Computed values

| compound | symmetry | case | theory | result |
|---|---|---|---|---|
| SrLa2ZrO6 | R3 | N substituting for O (next to 1 Zr), 16.7% N | DFT-LDA | calculated largest Eg near the Fermi energy 3.129 eV; calculated occupied-unoccupied gap 0.000 eV |
| mullite-type Bi2Al4O9 | - | substitutional Zr on the Bi site (ZrBi), 1 in 4 | HSE06 hybrid DFT | calculated largest Eg near the Fermi energy 3.210 eV; calculated occupied-unoccupied gap 0.561 eV; net magnetic moment of the simulation cell (spin only) 1 μB; maximum local spin moment 0.393 μB |
| CuCd2GaS4 | #8 | - | HSE06 hybrid DFT | calculated largest Eg near the Fermi energy 1.171 eV; calculated occupied-unoccupied gap 1.171 eV |
| Mg3Zn3S4Se2 | #8 | - | GW (G0W0@r2SCAN) | calculated largest Eg near the Fermi energy 3.635 eV; calculated occupied-unoccupied gap 3.635 eV |